| compound | system | functional | remark | result |
|---|---|---|---|---|
| gas-phase reaction BiF3 + NH3 → BiF2(NH2) + HF | - | ωB97M(2)//PBE0-D3(BJ) | not checked against measurements; the saddle lies below the separated products; the barrier from the reactants' complex may be much higher | single-step enthalpy of the transition state relative to separated reactants at 298 K 13.5 kJ/mol |
| the gas-phase reaction InMe2(nPr) → InHMe2 + propene | - | ωB97M(2)//PBE0-D3(BJ) | not checked against measurements | single-step barrier height in enthalpy at 298 K 142.1 kJ/mol |
| the gas-phase oxygen transfer WOCl4 + CO → WCl4 + CO2 | - | PW6B95-D3(BJ)//ωB97X-D3(BJ) | the same calculation in ωB97M-V missed its lab check on activation energies; part of the path wasn't followed, so the barrier may be higher; a far lower saddle may exist; strong spin-orbit coupling is left out | ΔH‡(298 K) relative to separated reactants on the singlet surface 145.9 kJ/mol |
| gas-phase reaction SiF2(CH3)2 → SiF2CH2 + CH4 | - | ωB97M(2)//PBE0-D3(BJ) | the same calculation in ωB97M-V missed its lab check on main-group barriers | activation enthalpy of an individual reaction step at 298 K 391.8 kJ/mol |
| the gas-phase reaction GeMe3(nPr) → GeHMe3 + propene | - | ωB97M-V//PBE0-D3(BJ) | not checked against measurements | single-step barrier height in enthalpy at 298 K 375.2 kJ/mol; one-step activation free energy at 298 K and 1 bar 375 kJ/mol; one-step activation free energy at 500 K and 1 bar 375 kJ/mol; one-step activation free energy at 700 K and 1 bar 373 kJ/mol |
| gas-phase reaction Mo(MeCp)(CO)(NO) + HOSiH2OSiH2OH → MoH(OSiH2OSiH2OH)(MeCp)(CO)(NO) | second reactant: a molecular model of a pair of neighbouring silanols; surface modeled: silica | ωB97M-V//ωB97X-D3(BJ) | not checked against measurements; a proton relay through the neighboring OH wasn't searched, and can be far lower | ΔH‡(298 K) relative to separated reactants on the singlet surface -38.2 kJ/mol |
| gas-phase reaction SnH3(nPr) → SnH4 + propene | - | CCSD(T)//PBE0-D3(BJ) | not checked against measurements | single-step barrier height in enthalpy at 298 K 334.4 kJ/mol |
| gas-phase reaction SnCl4 + H2S → SnCl3(SH) + HCl | - | PBE0-D3(BJ) | not checked against measurements; the barrier from the reactants' complex may be much higher | single-step enthalpy of the transition state relative to separated reactants at 298 K 54.5 kJ/mol; activation entropy at 298 K and 1 bar for a single step, relative to separated reactants -137 J/(mol K) |
| the gas-phase reaction Se(NEt2)2 → Se(NHEt)(NEt2) + C2H4 | - | ωB97M(2)//PBE0-D3(BJ) | not checked against measurements | single-step barrier height in enthalpy at 298 K 269.3 kJ/mol |
| the gas-phase reaction Si(nPr)(OMe)3 + HF → SiF(OMe)3 + C3H8 | - | CCSD(T)//PBE0-D3(BJ) | not checked against measurements; the barrier from the reactants' complex may be much higher | single-step enthalpy of the transition state relative to separated reactants at 298 K 141.2 kJ/mol |
| the gas-phase insertion RhCl(PF3)2 + SiH2 → Rh(SiH2Cl)(PF3)2 | - | r2SCAN-D4//ωB97X-D3(BJ) | the same calculation in ωB97M-V missed its lab check on activation energies | ΔH‡(298 K) relative to separated reactants on the singlet surface -212.2 kJ/mol |
| gas-phase reaction Pb(NEt2)2 → Pb(NHEt)(NEt2) + C2H4 | - | PBE0-D3(BJ) | not checked against measurements | single-step barrier height in enthalpy at 298 K 228.4 kJ/mol; entropy of activation at 298 K and 1 bar (one step) -6 J/(mol K) |
| gas-phase reaction between In(CH<sub>3</sub>)<sub>3</sub> and CH<sub>3</sub> yielding In(CH<sub>2</sub>)(CH<sub>3</sub>)<sub>2</sub> and CH<sub>4</sub> by abstraction | - | r2SCAN-D4//ωB97X-D3(BJ) | the same calculation in ωB97M-V missed its lab check on activation energies | activation enthalpy at 298 K relative to the separated reactants on the doublet surface 35.0 kJ/mol |
| the gas-phase abstraction SnCl2 + H → SnCl + HCl | - | ωB97M-V//ωB97X-D3(BJ) | this method missed its lab check on activation energies | activation enthalpy at 298 K relative to the separated reactants on the doublet surface -9.3 kJ/mol |
| gas-phase reaction TiCpH(NMe2)2 → TiCp(NMe2) + HNMe2 | - | PBE0-D3(BJ) | not checked against measurements; the saddle lies below the separated products; the products need a change of spin | single-step barrier height in enthalpy at 298 K 161.6 kJ/mol; entropy of activation at 298 K and 1 bar (one step) 13 J/(mol K) |
| gas-phase reaction GeMe3(O2CH) → GeHMe3 + CO2 | - | ωB97M-V//PBE0-D3(BJ) | not checked against measurements | single-step barrier height in enthalpy at 298 K 201.9 kJ/mol; one-step activation free energy at 298 K and 1 bar 203 kJ/mol; one-step activation free energy at 500 K and 1 bar 204 kJ/mol; one-step activation free energy at 700 K and 1 bar 205 kJ/mol |
| gas-phase reaction Zr(OEt)4 + H2O → Zr(OH)(OEt)3 + EtOH | - | PBE0-D3(BJ) | not checked against measurements; the saddle lies below the separated products; the reactants first form a complex; the barrier from the reactants' complex may be much higher | single-step enthalpy of the transition state relative to separated reactants at 298 K -13.4 kJ/mol; activation entropy at 298 K and 1 bar for a single step, relative to separated reactants -165 J/(mol K) |
| the gas-phase reaction BiH2(OMe) → BiH + MeOH | - | CCSD(T)//PBE0-D3(BJ) | not checked against measurements; the products need a change of spin | single-step barrier height in enthalpy at 298 K 146.4 kJ/mol |
| gas-phase reaction RuCpEt(CO)2 + NH3 → RuCp(NH2)(CO)2 + C2H6 | - | CCSD(T)//PBE0-D3(BJ) | not checked against measurements; the barrier from the reactants' complex may be much higher | single-step enthalpy of the transition state relative to separated reactants at 298 K 251.0 kJ/mol |
| gas-phase reaction SiBr(CH3)3 → Si(CH2)(CH3)2 + HBr | - | r2SCAN-D4//PBE0-D3(BJ) | the same calculation in ωB97M-V missed its lab check on main-group barriers; the saddle lies below the separated products | activation enthalpy of an individual reaction step at 298 K 282.5 kJ/mol |
| gas-phase reaction AsH2(NEt2) → AsH3 + EtN=CHMe | - | ωB97M(2)//PBE0-D3(BJ) | not checked against measurements | single-step barrier height in enthalpy at 298 K 327.4 kJ/mol |
| the gas-phase reaction MoCl5 + HF → MoFCl4 + HCl | - | ωB97M-V//PBE0-D3(BJ) | not checked against measurements; the barrier from the reactants' complex may be much higher | single-step enthalpy of the transition state relative to separated reactants at 298 K 18.3 kJ/mol; G<sub>TS</sub> − ΣG(separated reactants) at 298 K and 1 bar, one step 60 kJ/mol; G<sub>TS</sub> − ΣG(separated reactants) at 500 K and 1 bar, one step 89 kJ/mol; G<sub>TS</sub> − ΣG(separated reactants) at 700 K and 1 bar, one step 117 kJ/mol |
| the gas-phase reaction CH3CH2SH + Si(NH2)4 → NH3 + Si(NH2)3(SCH2CH3) | second reactant: a molecular model of an amino group; surface modeled: silicon nitride | PW6B95-D3(BJ)//ωB97X-D3(BJ) | not checked against measurements; part of the path wasn't followed, so the barrier may be higher | ΔH‡(298 K) relative to separated reactants on the singlet surface 76.4 kJ/mol |
| the gas-phase reaction RuF5 + H2 → RuHF4 + HF | - | CCSD(T)//PBE0-D3(BJ) | not checked against measurements; oxidative addition wasn't searched | single-step enthalpy of the transition state relative to separated reactants at 298 K 44.2 kJ/mol |